[SCAN] InGa2N3 (P3m1): hole mass (harmonic mean over directions) = 0.279 m_e
[GFN1-xTB (tight binding)] W4S3Se5 (P3m1), +2% equibiaxial strain in (0001): hole mass (harmonic mean over directions) = 0.679 m_e, energy relative to the unstrained cell = 9.355 meV/atom, mean in-plane stress, positive in tension = 4.015 GPa
[GLLB-SC] Zn3S2Se (P3m1), +1.5% equibiaxial strain in (0001): hole mass (harmonic mean over directions) = 0.433 m_e
[GFN1-xTB (tight binding)] B6P5N (Cm), +4.5% shear strain between [100] and [010]: hole mass (harmonic mean over directions) = 0.312 m_e, energy relative to the unstrained cell = 10.92 meV/atom, shear stress = 7.202 GPa
[rev-vdW-DF2] ZrHf2S6 (P-3m1): hole mass (harmonic mean over directions) = 0.709 m_e
[PBE] B2NP (P-6m2): hole mass (harmonic mean over directions) = 0.116 m_e
[LDA] cubic silver tantalate, +3% equibiaxial strain in (001): hole mass (harmonic mean over directions) = 1.545 m_e
[vdW-DF-C09] yavapaiite-type BaSnP2O8, uniaxial ε_[010] = -4.5%, ε⊥ = 0 (remark: doubtful): hole mass (harmonic mean over directions) = 1.808 m_e
[PBEsol] defect chalcopyrite cadmium aluminum sulfide (remark: doubtful): hole mass (harmonic mean over directions) = 1.419 m_e
[r²SCAN] Li2CdSiTe4 (I-4), +6.75% shear deformation between [100] and [001]: hole mass (harmonic mean over directions) = 0.433 m_e, energy relative to the unstrained cell = 7.695 meV/atom, shear stress = 1.179 GPa
[r²SCAN] H4MgCdO4, two-dimensional structure, +4% in-plane biaxial strain (remark: doubtful): hole mass (harmonic mean over directions) = 1.472 m_e
[vdW-DF-C09] Al2InGaO6 (P-3m1): hole mass (harmonic mean over directions) = 1.399 m_e
[PBEsol] Ga2AlN3 (P3m1), under biaxial strain of +2% in the (11-20) plane, other dimensions fixed: hole mass (harmonic mean over directions) = 0.555 m_e, mean in-plane stress, positive in tension = 8.612 GPa
[TPSS] Si2SnGeO8 (Cmm2): hole mass (harmonic mean over directions) = 1.370 m_e
[PBE] Li7TaO6 (R3), +1.5% uniaxial strain along [1-100], other dimensions held: hole mass (harmonic mean over directions) = 1.171 m_e
[SCAN] ScInN2 (Pmm2), +1.5% biaxial strain in the (001) plane (remark: doubtful): hole mass (harmonic mean over directions) = 0.691 m_e
[PBE] Sn2SbS2Br3 (Cmc21): hole mass (harmonic mean over directions) = 1.922 m_e
[LDA] Sc2InAlO6 (R3) (remark: doubtful): hole mass (harmonic mean over directions) = 1.734 m_e
[PBE] YAl3O6 (R3) (remark: doubtful): hole mass (harmonic mean over directions) = 1.062 m_e
[rev-vdW-DF2] MgGeO2 (C2/m), external pressure of 20 GPa: hole mass (harmonic mean over directions) = 0.597 m_e
[PBEsol] Ca2Ta2O7 (Fd-3m), +1.5% biaxial strain in the (111) plane, other dimensions held: hole mass (harmonic mean over directions) = 1.595 m_e, energy relative to the unstrained cell = 6.248 meV/atom, mean in-plane stress, positive in tension = 5.457 GPa
[PBE+D3(BJ)] AlBiO4 (P3_221), lattice fixed to that of AlSbO4 (remark: doubtful): hole mass (harmonic mean over directions) = 5.081 m_e
[PBE] CuGaHfTiO6 (R3) (remark: doubtful): hole mass (harmonic mean over directions) = 4.553 m_e
[PBEsol] HgZnSSe (R3m) (remark: doubtful: the gap is so narrow that the bands may be inverted): hole mass (harmonic mean over directions) = 0.078 m_e
[PBE] Na3MgYSe4 (P-43m): hole mass (harmonic mean over directions) = 1.278 m_e
[PBEsol] CuTaO3 (R-3c) (remark: doubtful): hole mass (harmonic mean over directions) = 2.168 m_e
[PBEsol] ilmenite magnesium metastannate: hole mass (harmonic mean over directions) = 1.813 m_e
[PBEsol] PbSe2O5 (lead diselenite) (P2_1/c), under uniaxial strain of -1% in the [010] direction: hole mass (harmonic mean over directions) = 1.462 m_e, energy relative to the unstrained cell = 0.492 meV/atom, uniaxial stress, positive in tension = -0.755 GPa
[vdW-DF-cx+U] CdZnTe2 (R3m): hole mass (harmonic mean over directions) = 0.186 m_e
[PBEsol] Sc2O3 (C2/m), -3.6% uniaxial strain along [001] (remark: doubtful): hole mass (harmonic mean over directions) = 2.945 m_e
[PBEsol] YSc3AlInN6 (Pmm2), under uniaxial strain of +1.6% in the [100] direction: hole mass (harmonic mean over directions) = 0.459 m_e, energy relative to the unstrained cell = 3.161 meV/atom, uniaxial stress, positive in tension = 5.538 GPa
[PBEsol] CsPbI3 (caesium lead iodide) (I4/mcm): hole mass (harmonic mean over directions) = 0.184 m_e